Computed values

HfSnSe₄ (hafnium tin selenide) in Cmmm, orthorhombic by DFT (r2SCAN) -> density 6.362 g/cm³, mean NN distance 2.641 Å, a 8.930 Å, b-axis lattice constant 9.098 Å, lattice constant c 3.939 Å, mean distance d_avg of the 6 nearest atoms from the Hf site 2.648 Å
NaLaHf₂O₆ (sodium lanthanum hafnium oxide) in I4̄2m, tetragonal by DFT (PBEsol) -> density 7.814 g/cm³, mean NN distance 2.155 Å, a 5.633 Å, lattice constant c 8.236 Å, mean distance d_avg of the 6 nearest atoms from the Hf site 2.061 Å
Sn2S3Se in Cm, Cm order with 42% unlike pairs by PBE+D3(BJ) -> density 4.900 g/cm³, mean NN distance 2.607 Å, a 24.31 Å, b-axis lattice constant 3.714 Å, lattice constant c 6.419 Å, interaxial angle β in the conventional cell 105.2 °
δ-WN in P-6m2 by DFT (PBEsol) -> density 16.26 g/cm³, mean NN distance 2.185 Å, a 2.845 Å, lattice constant c 2.882 Å, closest interatomic contact involving tungsten 2.185 Å; vs lab value: density 15940 kg/m³ (hexagonal), a = 2.893, c = 2.826 Å (hexagonal, WC type (Bh), possibly oxygen-containing)